Computed values

1. tetragonal praseodymium gold antimonide (PrAuSb2) (P4/nmm): optB86b-vdW formation energy per atom -0.74 eV atom⁻¹
2. orthorhombic rubidium manganese telluride (Rb2Mn3Te4) (Ibam), temperature: 300: Boltzmann equation in PET-OMat, on a structure that the potential relaxed and DFT didn't (remark: without scattering by spins) MLIP-BTE κl ∥ b at room temperature 0.58 W/(m·K), lattice thermal conductivity κL in the c direction at room temperature from the phonon BTE with a machine learning interatomic potential 0.28 W/(m·K)
3. monoclinic cobalt indium silicide (CoIn2Si2) (C2/m): DFT (r2SCAN) formation energy per atom 0.11 eV atom⁻¹
4. orthorhombic lanthanum dysprosium oxide (LaDyO3) (Pnma): the Bethe-Salpeter equation for an X-ray absorption spectrum (on r2SCAN's bands) (remark: at one of O's 2 sites) X-ray absorption cross section at the first maximum of the oxygen K edge from the Bethe–Salpeter equation 2.29 Mb
5. cubic zirconium iron nitride (Zr4Fe2N) (Fd-3m): DFT (r2SCAN) maximum on-site magnetic moment 2.45 μ_B, saturation magnetization 0.00 T, absolute spin polarisation at the Fermi level 0.00 %, magnetic energy difference ΔE = E_other − EFM (lowest-energy other order) -38 meV per magnetic atom
6. wolframite-type MoMnO4 (P2/c): derived from displacements and Berry phases for the dielectric response (r2SCAN+U) lowest IR-active phonon frequency 146 1/cm
7. Ca3Ge2As4 (P21/c): r2SCAN+rVV10 net magnetic moment μ 0.00 μB/atom
8. monoclinic magnesium cadmium telluride (Mg2CdTe3) (Cc): r2SCAN+rVV10 lattice thermal conductivity along the most conductive direction at room temperature (BTE, r2SCAN) 4.81 W/(m·K)